Relaxed structures from a DFT study of Ag on In's site in InP (F-43m)

They can include metastable forms and reference structures, such as a clean host or a free molecule. Learned potentials proposed many of the starting structures, and made any amorphous part.

A periodic cell (AgIn127P128, net moment 2 μB), relaxed in r2SCAN:
256
Lattice="-11.8135 11.8135 11.8135 11.8135 -11.8135 11.8135 11.8135 11.8135 -11.8135" pbc="T T T"
In 11.826 8.918 -8.918
P 13.285 7.412 -7.412
P 10.332 10.347 -7.406
In 5.907 5.907 -5.907
In 11.812 5.927 -5.927
In 8.862 8.869 -5.922
In 8.859 14.762 -5.917
P 7.391 4.435 -4.434
P 13.285 4.444 -4.443
P 19.193 4.427 -4.427
P 4.428 7.379 -4.427
P 10.337 7.393 -4.439
P 7.382 10.336 -4.435
P 4.424 13.292 -4.426
P 10.336 13.287 -4.439
In 5.917 2.956 -2.955
In 11.813 2.962 -2.961
In 17.706 2.955 -2.955
In 8.865 5.914 -2.959
In 14.76 5.913 -2.958
In 5.907 8.859 -2.955
In 11.814 8.867 -2.96
In 8.859 11.815 -2.959
In 5.905 14.769 -2.954
In 2.954 5.896 -2.949
In 2.951 11.813 -2.949
In 2.95 17.736 -2.944
P 7.394 1.479 -1.478
P 13.285 1.481 -1.481
P 19.176 1.479 -1.479
P 4.445 4.432 -1.477
P 10.34 4.436 -1.48
P 16.232 4.435 -1.479
P 1.476 7.375 -1.473
P 7.388 7.387 -1.478
P 13.287 7.39 -1.479
P 4.43 10.335 -1.476
P 10.336 10.34 -1.479
P 1.476 13.293 -1.473
P 7.382 13.29 -1.478
P 4.43 16.249 -1.477
P 1.48 19.22 -1.466
P 1.485 1.415 -1.415
Ag 0 0.002 -0.001
In 5.918 0 0
In 11.813 0 0
In 17.708 0 0
In 2.964 2.931 -0.017
In 20.663 2.93 0.016
In 8.867 2.957 -0.001
In 14.759 2.957 0.001
In 0 5.888 0
In 5.915 5.909 0.002
In 11.813 5.914 0
In 17.711 5.908 -0.002
In 2.954 8.854 -0.001
In 8.862 8.865 0.001
In -0.001 11.814 0
In 5.906 11.814 0
In 2.954 14.773 0.001
In 8.862 14.763 0
In -0.001 17.739 0
P 1.483 -1.415 1.416
P 22.142 1.414 1.416
P 7.394 -1.478 1.479
P 13.285 -1.481 1.481
P 19.175 -1.48 1.48
P 4.45 1.48 1.479
P 10.341 1.481 1.481
P 16.232 1.478 1.479
P 1.48 4.407 1.466
P 7.394 4.435 1.479
P 13.286 4.437 1.48
P 19.183 4.43 1.477
P 4.43 7.378 1.478
P 10.339 7.39 1.479
P 16.238 7.386 1.479
P 1.476 10.334 1.474
P 7.382 10.337 1.479
P 4.43 13.292 1.477
P 10.336 13.287 1.48
P 1.476 16.253 1.473
In 2.963 -0.015 2.93
In 20.661 0.016 2.931
In -0.015 2.895 2.896
In 2.95 5.891 2.944
In -0.001 8.854 2.947
In 2.951 11.814 2.949
In 0 14.773 2.947
In 2.953 17.731 2.949
In 5.916 -2.955 2.955
In 11.813 -2.962 2.962
In 17.706 -2.955 2.955
In 8.867 -0.001 2.957
In 14.759 0.001 2.957
In 5.92 2.955 2.955
In 11.813 2.962 2.962
In 17.71 2.955 2.956
In 8.866 5.913 2.959
In 14.761 5.914 2.959
In 5.905 8.859 2.955
In 11.812 8.867 2.96
In 8.859 11.812 2.959
In 5.907 14.768 2.955
P 7.39 -4.434 4.434
P 13.285 -4.443 4.444
P 19.193 -4.427 4.427
P 4.443 -1.476 4.431
P 10.34 -1.48 4.437
P 16.232 -1.479 4.435
P 1.48 1.466 4.408
P 7.394 1.479 4.435
P 13.286 1.48 4.437
P 19.182 1.476 4.432
P -1.472 4.402 4.402
P 4.433 4.427 4.427
P 10.341 4.444 4.444
P 16.236 4.434 4.435
P -4.429 7.379 4.427
P 1.475 7.374 4.421
P 7.385 7.386 4.435
P 13.289 7.393 4.44
P -1.475 10.334 4.424
P 4.425 10.335 4.427
P 10.336 10.341 4.439
P -4.425 13.292 4.427
P 1.474 13.293 4.424
P 7.382 13.291 4.436
P 4.428 16.249 4.427
P -1.476 16.253 4.421
In 5.907 -5.907 5.908
In 11.813 -5.927 5.927
In 8.865 -2.959 5.914
In 14.76 -2.958 5.913
In 2.953 -2.949 5.896
In -0.001 0 5.889
In 5.915 0.002 5.908
In 11.813 0 5.914
In 17.711 -0.002 5.909
In 2.95 2.944 5.891
In 8.866 2.959 5.913
In 14.761 2.959 5.914
In -5.908 5.907 5.908
In 0 5.886 5.887
In 5.906 5.906 5.906
In 11.814 5.927 5.927
In -2.948 8.855 5.901
In 2.948 8.855 5.9
In 8.859 8.865 5.918
In -5.898 11.811 5.905
In -0.001 11.814 5.9
In 5.898 11.816 5.906
In -2.949 14.772 5.9
In 2.947 14.772 5.901
In 8.863 14.758 5.923
P 13.285 -7.411 7.412
P 4.428 -4.427 7.379
P 10.337 -4.44 7.393
P 1.476 -1.473 7.375
P 7.388 -1.478 7.387
P 13.287 -1.479 7.39
P 4.43 1.477 7.378
P 10.339 1.479 7.39
P -4.429 4.427 7.379
P 1.475 4.42 7.374
P 7.385 4.435 7.386
P 13.289 4.44 7.393
P -7.38 7.387 7.387
P -1.473 7.37 7.37
P 4.422 7.379 7.379
P 10.341 7.412 7.412
P -4.419 10.334 7.379
P 1.472 10.334 7.377
P 7.369 10.337 7.383
P -7.369 13.29 7.382
P -1.474 13.294 7.377
P 4.418 13.293 7.379
P 10.333 13.28 7.407
In 11.828 -8.918 8.918
In 8.863 -5.923 8.87
In 5.907 -2.955 8.859
In 11.814 -2.96 8.867
In 2.954 -0.001 8.855
In 8.862 0.001 8.865
In -0.001 2.947 8.854
In 5.905 2.955 8.859
In 11.812 2.96 8.867
In -2.948 5.9 8.855
In 2.948 5.9 8.855
In 8.859 5.918 8.865
In -5.894 8.859 8.859
In 0 8.852 8.852
In 5.896 8.858 8.858
In 11.799 8.918 8.918
In -8.849 11.831 8.883
In -2.947 11.815 8.857
In 2.946 11.813 8.857
In 8.849 11.797 8.884
P 10.333 -7.407 10.348
P 7.382 -4.435 10.336
P 4.43 -1.476 10.335
P 10.336 -1.48 10.34
P 1.476 1.474 10.334
P 7.382 1.479 10.337
P -1.475 4.424 10.335
P 4.424 4.427 10.335
P 10.336 4.439 10.341
P -4.419 7.379 10.335
P 1.472 7.377 10.334
P 7.368 7.382 10.337
P -7.363 10.334 10.334
P -1.473 10.333 10.333
P 4.418 10.335 10.335
P 10.328 10.397 10.4
In 8.859 -2.959 11.815
In 2.951 -2.949 11.813
In -0.001 0 11.814
In 5.906 0 11.814
In 2.951 2.949 11.815
In 8.859 2.959 11.813
In -5.899 5.906 11.811
In -0.001 5.9 11.814
In 5.897 5.905 11.816
In -8.85 8.884 11.829
In -2.947 8.857 11.815
In 2.946 8.857 11.813
In 8.848 8.883 11.798
P 10.336 -4.439 13.287
P 1.476 -1.474 13.293
P 7.382 -1.479 13.29
P 4.43 1.476 13.292
P 10.336 1.48 13.287
P -4.426 4.427 13.292
P 1.474 4.424 13.293
P 7.382 4.435 13.291
P -7.37 7.383 13.29
P -1.474 7.377 13.294
P 4.418 7.379 13.293
P 10.332 7.406 13.28
In 8.859 -5.918 14.762
In 5.905 -2.955 14.769
In 2.954 0.001 14.773
In 8.862 -0.001 14.763
In 0 2.947 14.774
In 5.907 2.955 14.768
In -2.949 5.9 14.773
In 2.947 5.9 14.772
In 8.862 5.922 14.758
P 4.43 -1.477 16.249
P 4.428 4.427 16.248
P 1.476 1.473 16.253
P -1.477 4.42 16.253
In 2.95 -2.944 17.736
In 0 0 17.739
In 2.954 2.949 17.731
P 1.48 -1.466 19.22

A periodic cell (AgIn127P128, charge -2), relaxed in r2SCAN:
256
Lattice="-11.8135 11.8135 11.8135 11.8135 -11.8135 11.8135 11.8135 11.8135 -11.8135" pbc="T T T"
In 8.855 11.815 -8.855
P 7.38 7.386 -7.381
P 13.292 7.39 -7.376
P 10.334 10.34 -7.38
P 7.38 13.289 -7.378
In 5.904 5.911 -5.902
In 8.853 8.866 -5.9
In 14.76 8.861 -5.906
In 5.891 11.829 -5.885
In 11.808 11.816 -5.902
P 7.377 4.429 -4.425
P 4.43 7.388 -4.427
P 10.334 7.386 -4.427
P 16.244 7.38 -4.435
P 7.379 10.341 -4.426
P 4.427 13.293 -4.406
P 10.331 13.29 -4.427
In 2.95 5.916 -2.951
In 8.855 5.911 -2.952
In 14.763 5.904 -2.963
In 11.808 8.864 -2.951
In 5.902 2.953 -2.95
In 5.891 8.881 -2.938
In 8.838 11.829 -2.938
In 5.869 14.821 -2.916
In 3.007 17.683 -2.916
P 1.478 1.473 -1.475
P 7.382 1.474 -1.476
P 13.292 1.478 -1.48
P 19.196 1.477 -1.479
P 4.427 4.433 -1.475
P 10.337 4.429 -1.479
P 16.241 4.427 -1.48
P 1.477 7.393 -1.476
P 7.38 7.388 -1.477
P 13.29 7.382 -1.479
P 10.331 10.339 -1.477
P 4.427 10.36 -1.474
P 7.359 13.293 -1.474
P 1.478 19.173 -1.474
P 1.518 13.332 -1.434
P 4.387 16.201 -1.434
In 5.869 17.683 -0.054
In 11.817 0.003 0
In 17.716 0.004 0.001
In 2.953 2.953 0
In 8.859 2.953 0
In 14.766 2.953 0
In 0.002 5.916 -0.003
In 5.904 5.916 0.003
In 11.817 5.902 0.001
In 17.716 5.902 -0.001
In 2.953 8.889 0
In 8.86 8.859 0.006
In 11.803 11.816 0.003
Ag 2.953 14.767 0
In 8.83 14.767 0
In 2.953 20.644 0
In 0.002 23.617 0.003
In 5.869 11.85 0.054
In 0.036 17.684 0.055
P 4.387 13.332 1.435
P 1.518 16.202 1.435
P 13.29 -1.476 1.479
P 19.191 -1.471 1.477
P -1.477 1.474 1.476
P 4.427 1.473 1.475
P 10.337 1.477 1.479
P 16.241 1.478 1.481
P 1.478 4.434 1.474
P 7.382 4.432 1.476
P 13.292 4.427 1.481
P -1.475 7.388 1.477
P 4.429 7.393 1.476
P 10.342 7.377 1.476
P 16.242 7.382 1.479
P 7.39 10.33 1.474
P 13.287 10.337 1.476
P 1.479 10.36 1.474
P -1.454 13.292 1.474
P 10.326 13.291 1.476
P 7.359 16.241 1.475
P 4.427 19.173 1.475
P 1.477 22.141 1.476
In 0.003 2.954 2.95
In 5.902 2.953 2.95
In 0.015 8.881 2.938
In -2.933 11.828 2.938
In 3.007 11.85 2.917
In 5.869 14.712 2.917
In 0.036 14.821 2.917
In 2.898 17.683 2.917
In 17.718 -2.949 2.959
In 2.95 -0.009 2.952
In 8.855 -0.005 2.952
In 14.763 0.002 2.963
In 11.815 2.95 2.963
In 17.717 2.956 2.963
In -2.95 5.911 2.951
In 2.956 5.916 2.951
In 8.864 5.904 2.958
In 14.769 5.904 2.963
In 5.911 8.869 2.958
In 11.815 8.855 2.958
In 8.85 11.809 2.958
In -2.945 17.725 2.958
In -0.005 20.665 2.958
P 4.43 -1.482 4.428
P 10.334 -1.479 4.428
P 16.244 -1.474 4.435
P 1.477 1.475 4.43
P 7.377 1.477 4.425
P 13.29 1.477 4.44
P -1.472 4.43 4.425
P 4.429 4.432 4.43
P 10.339 4.431 4.435
P 16.242 4.429 4.44
P -4.428 7.385 4.427
P 1.475 7.388 4.427
P 7.385 7.38 4.433
P 13.289 7.38 4.435
P -1.473 10.34 4.426
P 4.427 10.329 4.437
P 10.339 10.334 4.432
P -4.426 13.289 4.427
P 1.478 13.292 4.406
P 7.39 13.293 4.437
P -1.484 16.241 4.437
P 4.427 16.241 4.407
In 8.853 -2.96 5.901
In 14.76 -2.954 5.907
In 5.904 -0.005 5.903
In 11.808 -0.005 5.916
In 8.859 2.947 5.907
In -2.953 2.959 5.907
In 2.953 2.953 5.907
In 14.766 2.953 5.937
In -5.903 5.911 5.916
In 0.001 5.911 5.902
In 5.911 5.905 5.911
In 11.828 5.891 5.928
In -2.948 8.866 5.9
In 2.959 8.859 5.907
In 8.866 8.854 5.913
In -5.903 11.815 5.902
In 0.015 11.828 5.886
In 5.911 11.809 5.898
In 11.815 11.808 5.911
In -2.954 14.772 5.907
In 2.953 14.766 5.877
In 8.86 14.76 5.907
In -0.005 17.724 5.898
In 5.891 17.705 5.886
P 13.29 -7.382 7.384
P 10.334 -4.433 7.381
P 1.476 -1.471 7.389
P 7.38 -1.479 7.381
P 13.292 -1.484 7.377
P 4.431 1.477 7.385
P 10.329 1.479 7.377
P -4.424 4.427 7.377
P 1.474 4.43 7.384
P 7.388 4.431 7.387
P 13.292 4.427 7.407
P -1.475 7.386 7.381
P 4.429 7.378 7.389
P 10.34 7.379 7.388
P -4.428 10.339 7.381
P 1.475 10.339 7.379
P 7.385 10.334 7.386
P 13.289 10.331 7.386
P -7.385 13.288 7.384
P -1.475 13.289 7.378
P 4.428 13.29 7.374
P 1.477 16.242 7.374
P 7.38 16.244 7.379
In 11.817 -8.861 8.864
In 8.855 -5.909 8.856
In 5.904 -2.958 8.856
In 11.808 -2.945 8.856
In 2.952 0.004 8.865
In 8.868 -0.005 8.856
In 14.712 0.037 8.897
In 11.85 2.899 8.897
In -0.01 2.957 8.863
In 5.915 2.951 8.863
In -2.963 5.911 8.856
In 2.953 5.903 8.865
In 8.881 5.891 8.876
In 11.828 8.839 8.876
In -5.903 8.851 8.856
In 0.001 8.864 8.856
In 5.911 8.855 8.862
In -8.858 11.804 8.862
In -2.95 11.815 8.855
In 2.956 11.815 8.851
In 8.864 11.808 8.862
In 0.001 14.769 8.851
In 5.904 14.763 8.851
P 10.337 -7.382 10.337
P 7.377 -4.436 10.337
P 4.431 -1.476 10.338
P 10.329 -1.484 10.34
P 1.472 1.479 10.34
P 7.392 1.478 10.338
P -1.487 4.429 10.338
P 4.433 4.428 10.34
P 10.36 4.428 10.34
P -4.424 7.39 10.34
P 1.474 7.383 10.338
P 7.388 7.381 10.336
P -7.385 10.327 10.338
P -1.472 10.342 10.337
P 4.429 10.337 10.335
P 10.339 10.332 10.336
In 8.86 -8.861 11.814
In 2.953 -2.954 11.814
In 8.859 -2.954 11.808
In 5.915 0.002 11.811
In 11.85 0.036 11.759
In 2.953 2.953 11.814
In 8.889 2.953 11.814
In -0.01 5.905 11.811
In 5.916 5.905 11.817
In -2.954 8.86 11.808
In 2.953 8.86 11.814
In 8.859 8.861 11.82
In -5.91 11.804 11.811
P 7.382 -7.384 13.292
P 7.388 -1.474 13.291
P 4.433 1.479 13.288
P 1.472 4.428 13.288
P 7.393 4.429 13.29
P -1.482 7.381 13.292
P 4.432 7.383 13.29
P 10.329 7.39 13.288
P -4.434 10.332 13.291
In 5.911 -2.95 14.765
In 2.953 0.004 14.763
In -0.01 2.95 14.765
In 5.915 2.956 14.765
In -2.976 5.891 14.752
In 2.952 5.903 14.763
In -5.923 8.839 14.752
In -0.006 8.856 14.766
P 4.429 -1.472 16.238
P 1.474 1.477 16.243
P -1.482 4.431 16.241
P 4.432 4.429 16.243
P -4.435 7.379 16.24
P 1.476 7.378 16.238
In 2.959 -2.953 17.72
In 2.953 2.953 17.72
In -0.005 5.905 17.716
P 4.427 -4.423 19.19
P -1.472 1.477 19.202
